ZrCoSbO₆ (No. 102) | r2SCAN+U | phonon free energy at 50 K 69 meV/atom | phonon free energy at 100 K 68 meV/atom | phonon free energy at 200 K 60 meV/atom | phonon free energy at 298 K 45 meV/atom | phonon free energy at 600 K -36 meV/atom | phonon free energy at 1000 K -198 meV/atom
C₁₆H₁₂CoN₈ (No. 2) | DFT-HSE06 | high-frequency dielectric constant 3.03 | RI 1.74 | n_max − n_min 0.551 | below-gap reflectance 0.073 | electronic polarizability αe 37.3 Å³ per formula unit